Simulation summary

MoTe2 (molybdenum(IV) telluride) (P63mc), (0001) slab, terminated by Te over Mo, Te and Te, from the bulk band edges by r²SCAN+rVV10 -> VBM depth below vacuum 5.1 eV [experiment: MoTe2 (P63/mmc): ionisation energy = 4.9 eV ((0001) face, photoemission)]
(10-11)-oriented ZnCoF6 surface (R-3), terminated by half a plane of Zn over F by r²SCAN+U -> surface energy γ 0.6 J/m2
perovskite lanthanum lutetium oxide, substitutional vanadium on the Lu site by r²SCAN with HSE06 band edges -> free-to-bound emission linewidth at room temperature (electron capture in charge state +1) 0.68 eV
(110)-oriented Y2IrAgC surface (P4/mmm), terminated by half a plane of Y over IrAgC by DFT-r2SCAN -> isotropic surface stress f (tensile positive) 0.2 N/m
β-Y2Si2O7 (C2/m), As on Si's site by r²SCAN with HSE06 band edges -> zero-phonon line for hole capture in charge state -1 3.46 eV, lattice relaxation energy for hole capture by the -1 charge state 1.54 eV, average phonon energy for hole capture in charge state -1 60 meV, S (Huang–Rhys, lower bound) for h⁺ capture at q = -1 25.5, crossing-point barrier for nonradiative multiphonon hole capture by the center in charge state -1 0.60 eV, emission peak energy for radiative hole capture in charge state -1 1.92 eV
β-trisilicon tetranitride, Si_N–Hf_Si center by DFT-HSE06 (remark: Hf_Si–Si_N(+4) may not be converged) -> binding energy of the complex (Fermi level at the valence band maximum, energy cost of separating the pair) 3.46 eV
(101)-oriented YCo2B2 surface (I4/mmm), terminated by B over Co by DFT-r2SCAN -> displacement of surface boron atoms away from the middle of the slab -0.13 Å
Ba2MgAs2 (Cmc21), point defect K_Ba, under growth conditions most conducive to the defect, on the 4a site at (0, 0.2, 0.33) by r²SCAN+rVV10 with HSE06 band edges -> formation energy (E_F = E_g/2) 0.58 eV
double perovskite Cs2NaErCl6, point defect V_Er, at the allowed chemical potentials that minimize its formation energy by r²SCAN+rVV10 with HSE06 band edges (remark: further charges may be stable) -> formation energy (E_F = E_g/2) 1.52 eV
Co2SiO4 (Pnma), (100) surface, ending in Co over 2 O by r²SCAN+U -> energy of filled surface states above the top of the valence band 0.19 eV, unoccupied surface-state depth (E_c − E_ss) 0.42 eV, isotropic surface stress f (tensile positive) -1.8 N/m
YAuTe2 (R3m) by r²SCAN+rVV10 -> computed band gap 0.6 eV
Mg6ZrO8 (Fm-3m), point defect Co_Zr by r²SCAN with HSE06 band edges (remark: The perfect crystal gains by a distortion that a defect or a carrier set off in another calculation, so it is probably unstable at 0 K, and these numbers are for the undistorted form; Its formation energy is below zero at every Fermi level, so either the crystal takes up this defect in bulk, or a competing phase that would limit it isn't listed) -> no. of unpaired electrons for defect charge +1 2, no. of unpaired electrons for defect charge 0 1, no. of unpaired electrons for defect charge -1 0.00, no. of unpaired electrons for defect charge -2 3
delafossite silver gallate (R-3m), point defect V_O by r²SCAN with HSE06 band edges (remark: further charges may be stable) -> free-to-bound emission linewidth at room temperature (electron capture in charge state +2) 0.34 eV
K2GeF6 (P-3m1), Ga on Ge's site by DD-RSH-CAM (remark: further charges may be stable) -> acceptor ionization energy (-/0) 5.02 eV, E_CBM - E(-/0) 8.45 eV
V0.75Pd0.25F3 (C2/c), random alloy by r²SCAN+U -> average magnitude of the local V spin moment (atomic spheres) 1.31 μB, average magnitude of the local Pd spin moment (atomic spheres) 1.21 μB
(110)-oriented NiGaCr4S8 surface (F-43m), terminated by S (out of CrS2) over CrS (out of CrS2), NiGaCr2S4 and CrS2, from the bulk band edges by DFT-HSE06 -> E_vac − E_CBM 4.6 eV
Y3IrCu2Al3 (P-62m), (0001) surface, ending in Y3Ir over Cu2Al3 by DFT-r2SCAN -> workfunction 3.4 eV
HfSnO4 (Cmmm), point defect Cl_O, site multiplicity 4, Wyckoff letter i, coordinates 0, 0.31, 0 by DFT-HSE06 (remark: further charges may be stable) -> E(0/+) - E_VBM 4.10 eV, donor ionization energy (0/+) 0.02 eV
HfO2 (hafnium(IV) oxide) (Pca21), Mg_Hf–Mg_Hf center by DFT-HSE06 -> metastable E(2-/-) - E_VBM 1.17 eV, metastable E_CBM - E(2-/-) 4.92 eV, metastable E(3-/2-) - E_VBM 2.21 eV, metastable E_CBM - E(3-/2-) 3.87 eV
CaNiO3 (P63mc) by DFT-r2SCAN -> V/N 11 Å³ per atom
(0001)-oriented Ta6C3N surface (R3), terminated by half a plane of C over N by DFT-r2SCAN -> workfunction 5.1 eV
Ag2HgSnSeS3 (Cm), point defect V_Se, at the allowed chemical potentials that minimize its formation energy by r²SCAN+rVV10 with HSE06 band edges (remark: further charges may be stable) -> formation energy in the +2 charge state with the Fermi level at the valence band maximum 1.60 eV, formation energy in the +1 charge state with the Fermi level at the valence band maximum 1.30 eV, formation energy in the 0 charge state with the Fermi level at the valence band maximum 1.19 eV
ZnInPS (R3m), interstitial H by r²SCAN with HSE06 band edges -> E(-/+) - E_VBM 1.09 eV, E_CBM - E(-/+) 0.60 eV
(11-1)-oriented MgB2S4O16 surface (C2/c), terminated by O over O, O, S and MgO, from the bulk band edges by DFT-r2SCAN -> E_vac − E_CBM 2.7 eV
ErBi2O4Cl (P4/mmm), point defect Sn_Bi by DFT-HSE06 (remark: 4f levels left out) -> E(0/+) - E_VBM 1.29 eV, donor ionization energy (0/+) 1.16 eV, acceptor ionization energy (-/0) 1.72 eV, E_CBM - E(-/0) 0.73 eV
chalcopyrite Ga2AsP, point defect V_P by r²SCAN with HSE06 band edges (remark: further charges may be stable) -> free-to-bound emission linewidth at room temperature (electron capture in charge state +1) 0.33 eV
(201)-oriented Nd2CdGe2 surface (P4/mbm), terminated by Ge over Nd by DFT-r2SCAN -> surface energy γ 1.0 J/m2
(21-32)-oriented SrCa2O3 surface (P-3m1), terminated by SrCa2O3 over SrCa2O3, from the bulk band edges by DFT-HSE06 -> E_vac − E_CBM -0.2 eV
Sr2ZnS3 (Pnma), point defect V_Sr, growth environment most conducive to this defect, lattice site 4c (0.24, 0.25, 0.96) by r²SCAN with HSE06 band edges (remark: further charges may be stable) -> formation energy (E_F = E_g/2) 0.56 eV
scheelite-type calcium molybdenum oxide, point defect Nb_Mo by r²SCAN with HSE06 band edges (remark: further charges may be stable) -> free-to-bound emission linewidth at room temperature (electron capture in charge state 0) 0.68 eV
(100)-oriented NpBe13 surface (Fm-3c), terminated by half a plane of Np over 2 Be by DFT-r2SCAN -> workfunction 3.3 eV
(100)-oriented antiperovskite Sr3SnO surface (Pm-3m), terminated by half a plane of Sr2O over SrSn by r²SCAN+rVV10 -> displacement of surface oxygen atoms away from the middle of the slab -0.20 Å, displacement of surface strontium atoms away from the middle of the slab -0.19 Å